Simulation summary

Crystal, Space group, System, Functional, Energy of formation [eV/atom]
SrBr3, #167, -, r²SCAN, -1.60
Hf2ZnS4, #51, no spin, r²SCAN, -1.50
V2ThMgO8, #4, -, r2SCAN+U, -2.95
W2TaTlTe6, #189, -, r2SCAN+rVV10, -0.17